ZrN (Fm-3m), S trapped at a vacancy of N, S next to 6 Zr
functional: RPBE on rescaled r²SCAN geometries
remark: not checked against measurements; the lowest interstitial has a host atom off its site, which may take a high barrier to reach; in the undisturbed crystal it would dissolve less, bind to vacancies much more strongly and perhaps move faster; the small cell strains the interstitial, raising its energy
binding energy of interstitial S to the vacancy (positive if they attract, without zero-point energy): 5.49 eV
binding energy of interstitial S to the vacancy (positive if they attract, with zero-point energy from r2SCAN): 5.49 eV